DFT results

We ran r2SCAN+rVV10 on a wurtzite Al0.67Sc0.33N(0001) film sandwiched between two Mo(110) electrodes under short-circuit boundary conditions (8 cation planes thick, ordered alloy with zigzag chains of the rarer cation, bcc Mo strained to fit the film, single domain, with Si in place of all the outermost cations at its top interface, polarized away from the top interface, at the interface that the polarization points toward) (remark: not checked against measurements; an interface reacted) and found that its areal number density of film Sc to electrode Mo contacts is 18.1 per nm², its shortest contact distance between film Sc and electrode Mo atoms is 2.78 Å and its interatomic distance averaged over Sc(film)···Mo(electrode) contacts is 3.50 Å.